Computed values

formula, space group, case, theory, ⟨ε⊥⟩ [%]
trigonal HfSiC2, "P3m1, no. 156", -2% strain applied along the [0001] axis, DFT (PBEsol), 0.690